Formula	Symmetry	Case	Method	Remark	Result
BaTiIrGa	F4̄3m, cubic	-	r2SCAN meta-GGA	doubtful: the cell is unstable against strain in DFT	C11 135.5 GPa; C12 81.30 GPa; C44 -71.89 GPa
AuAlS2	C2/c	+1.5% biaxial strain in the (001) plane, other dimensions held	r2SCAN meta-GGA	-	strain energy 6.037 meV per atom; mean biaxial stress (tension positive) 3.261 GPa
ordered MgS₀.₂₅Se₀.₇₅	Pm3̄m, cubic	-0.5% uniaxial strain along [001]	vdW-DF2	-	strain energy 0.142 meV per atom; uniaxial stress (tension positive) -0.419 GPa
Y₆Zn₃HgIn₂	I4mm, tetragonal	-	DFT (PBEsol)	-	ΔE_f -0.47 eV per atom